DFT results

At the PBEsol level, YFeS3 in #221 shows a V/N of 17.7 Å^3/atom.
According to PBE+D3(BJ), InVN2Cl2 in #8 (remark: doubtful) has an electron band mass of 8.24 m0.
According to PW91, NiAl2 in I4/mmm (+6.75% shear strain between [001] and [100]) has a DOS near E_F (about ±0.2 eV) of 0.276 states/eV per atom, an average Fermi velocity of 7.733 10⁵ m/s, an E_strained − E_unstrained of 21.50 meV atom⁻¹ and a shear stress of 7.384 GPa.
According to PBE, GaBP2 in #156 (remark: doubtful) has a static dielectric constant of 11.1.
According to PBE, Hg2Zn3SeTe4 in #44 (+3% biaxial strain in the (001) plane) has a mean in-plane stress (negative in compression) of 1.379 GPa.
According to GLLB-SC, ZrSiC2 in #160 has a hole effective mass (harmonic mean over directions) of 0.999 m0.
According to r2SCAN, Zn2SeTe in #160 has a V/N of 25.6 Å^3/atom.
According to PET-MAD-S 1.6 (machine-learned potential), SiGe2N4 in P21/m (+2.25% shear strain between [001] and [010]) has an E_strained − E_unstrained of 1.524 meV atom⁻¹ and a shear stress of 1.869 GPa.